Q: What does HSE06 hybrid DFT give for a Ge atom (bonded to 1 H at 1.52 Å and 3 Ge at 2.46 to 2.52 Å; 0.2 Å into the Ge from the interface) in a stack of GeO₂ film on the Ge(001) substrate in model 2 (remark: one small model of the interface)?
A: The germanium partial atomic charge (IAO scheme, ground state) is 0.04 e.